Calculated properties

DFT-HSE06 run on tetragonal HgRbCsGeSe4 (space group No. 82) (remark: doubtful: it includes the strain energy of another functional's geometry) finished: alloy formation enthalpy from the I-4 parent compounds Rb2HgGeSe4 and Cs2HgGeSe4 = 11.46 meV atom⁻¹